DFT results

CSiSn [Imm2], +2.4% (001) biaxial strain by CHGNet 0.3.0 (machine-learned potential) (remark: without LO-TO splitting) -> top zone-centre optical mode 628 cm⁻¹
CuMoTi2 [P4/mmm] by SevenNet-0 (machine-learned potential) (remark: without LO-TO splitting) -> top zone-centre optical mode 214 cm⁻¹